Compound; Space group; System; Functional; Remark; Result
ZrN; Fm-3m; chlorine at an interstitial site (Cl_i), kick-out configuration with Cl on the N site, in equilibrium with 1 bar HCl and 1 bar H2, provided no compound precipitates; RPBE on rescaled r2SCAN geometries; "not checked against measurements; the small cell strains the interstitial, raising its energy"; "log10 of the equilibrium concentration of dissolved Cl in atoms per host atom at 100 °C -106.9; log10 of the equilibrium concentration of dissolved Cl in atoms per host atom at 400 °C -61.4; log10 of the equilibrium concentration of dissolved Cl in atoms per host atom at 800 °C -40.2"
amorphous gallium-zinc oxide (1:5 Ga:Zn); -; Zn atom (bonded to 4 O at 1.92 to 1.99 Å), defect-free, melt-quenched sample 1; DFT (r2SCAN); "such values missed their lab check; a learned potential made the glass"; "zinc-67 quadrupolar coupling C_Q 15.3 MHz; quadrupolar asymmetry 0.70"